Computed values

reaction MoCp(CO)2(NO)* → Mo(CO)2(NO)* + (Cp)* on Mo(110) precovered with 9.1 NH per nm², slab cell with a surface area of 1.75 nm²
functional: harmonic transition-state theory on r2SCAN+rVV10//rev-vdW-DF2
remark: the same calculation in rev-vdW-DF2 missed its lab check on clean surfaces' barriers; the layer has a lower arrangement that the search missed; the layer rearranges into a higher form than its reference, and a lower one may exist; a lower path may have been missed; DFT didn't follow the whole path; may be too fast, as any rise to the separated fragments isn't counted
log10 of the forward rate constant in s⁻¹ (200 °C): -32.5
log10 of the forward rate constant in s⁻¹ (300 °C): -24.1
log10 of the forward rate constant in s⁻¹ (400 °C): -18.2
log10 of the reaction probability per collision from the gas (300 °C, if the layer doesn't block it): 0.0